Calculated properties

Compound & Symmetry & Theory & Surface energy [J/m²] \\
\hline
monoclinic Ca$_2$TiWO$_6$ (110) & P2$_1$/c & r²SCAN+U+rVV10 & 1.57 \\